First-principles data

Compound & Symmetry & System & Functional & Remark & Result \\
\hline
MgZrCo & Cmcm & - & HSE12s & - & density of states within about 0.4 eV of the Fermi level 0.414 states/eV per atom \\
cubic Sr$_{4}$O$_{3}$ & P$\bar{4}$3m, #215 & - & MACE-MPA-0 (machine-learned potential) & - & volume 27.9 Å³ per atom \\
MnFe2PtNi12 & I4/mmm & neutral Mn-on-Ni antisite (next to 4 Fe and 8 Ni), 32-atom cell, from the pure elements & r2SCAN meta-GGA & - & formation energy 0.00 eV \\
Sr6SeTe5 & C2/m & Cl substituting for Te (site 1 of 3), 1 in 15 & r²SCAN+D3(BJ) & doubtful & substitution energy -0.10 eV \\
monoclinic Pb$_{3}$CdSSe$_{3}$(010) slab & Cm, #8 & 4.2 Å thick film & HISS & - & computed band gap 2.72 eV \\
La2Cu3Ga4Ge & P-4m2 & neutral Cu vacancy (4-fold site), 40-atom cell & DFT-LDA & - & density of states within about 0.4 eV of the Fermi level 0.409 states/eV per atom \\
LaCu6In6 & C2/m & Ni substituting for Cu (site 1 of 2), 1 in 12 & r2SCAN meta-GGA & - & substitution energy -0.08 eV \\
triclinic U$_{2}$SiGeO$_{7}$N & P1, #1 & two solute atoms near each other & MACE-MPA-0 (machine-learned potential) & - & interaction energy of the pair (negative for attraction) 0.231 eV \\
Ir2CoZn & P4mm & (110) surface, 5.7 Å film & HSEsol & - & density of states within about 0.2 eV of the Fermi level 0.339 states/eV per atom; spin polarisation near the Fermi level 22.68 %; largest spin moment on one atom 2.079 μB \\
tetragonal Zr$_{3}$Mn$_{2}$Au & P4/mmm, #123 & neutral Mn-on-Zr antisite (13-fold site), 24-site supercell, all Δμ = 0 relative to the elemental phases & MS0 & doubtful: it includes the strain energy of another functional's geometry & formation energy 3.55 eV \\
tetragonal V$_{5}$W$_{4}$Cr(110) slab & P4/mmm, #123 & 8.5 Å thick film & r2SCAN meta-GGA & - & mean distance to the nearest neighbour 2.544 Å; distance between the film's outermost nuclei 6.453 Å; shortest distance between two atoms 2.395 Å \\
orthorhombic Al$_{8}$N$_{2}$P$_{4}$SbAs & Amm2, #38 & - & HSE06 hybrid DFT & - & density of states within about 0.4 eV of the Fermi level 0.027 states/eV per atom \\